Calculated properties

| crystal | space group | functional | plasma frequency [eV] | rms Fermi velocity [×10⁵ m/s] | resistivity times mean free path [×10⁻¹⁶ Ω m²] | lowest plasma frequency [eV] | highest plasma frequency [eV] | resistivity times mean free path along best axis [×10⁻¹⁶ Ω m²] |
|---|---|---|---|---|---|---|---|---|
| Cr4 Ni1 | Fmmm, No. 69 | DFT-r2SCAN | 2.58 | 2.35 | 20.1 | 2.08 | 3.08 | 13.6 |